Computed values

WC run on TiSnS4, sheet, -1.2% biaxial strain in its plane finished: work function Φ = 6.2 eV
r²SCAN run on NbSSe, nanosheet, in-plane strain: +1%, biaxial (remark: doubtful) finished: work function Φ = 6.0 eV